Computed values

R-3c AlF3(01-12) on R-3c TeO3(01-12) by r2SCAN+rVV10 with HSE06 band edges → valence band lineup (film measured from the substrate) -1.59 eV, conduction band lineup (film measured from the substrate) 6.01 eV
orthorhombic Cu3Ge(001) grown on hexagonal ZnO(10-10) by r2SCAN+rVV10 → shortest nearest-neighbour distance across the interface 2.02 angstrom, interface dipole -0.0589 eV
MoS2/ZrS2 heterobilayer by r2SCAN+rVV10 with HSE06 band edges → conduction band lineup (top layer measured from the bottom layer) 0.838 eV
In2Pt3 (P63/mmc, no. 194) by r²SCAN → energy liberated by reaction with solid Al 1.89 eV per Al atom, first-stage gravimetric Al uptake capacity 1.7 %
calcium hafnate (CaHfO3) (R-3, no. 148) by r²SCAN → epitaxial strain on GaN(0001) at the optimal symmetry-conserving lattice match 0.5 %, minimal coincident interface area (MCIA) with GaN(0001) at 2% tolerance 26 Å², in-plane strain for the best simple symmetry-conserving match to (0001)-oriented GaN 0.5 %, strain ε at the optimal simple lattice match with GaN(0001) 0.5 %
β-MoTe2(001) grown on vacancy-ordered double perovskite Cs2ZrCl6(111) by r2SCAN+rVV10 → shortest nearest-neighbour distance across the interface 3.75 angstrom, interface dipole 0.215 eV
monazite-type LaVO4(010) grown on cubic Si(111) by r2SCAN+rVV10 → shortest nearest-neighbour distance across the interface 1.72 angstrom
Mg on GaP(001) by r²SCAN → specific interfacial energy -0.00353 J m-2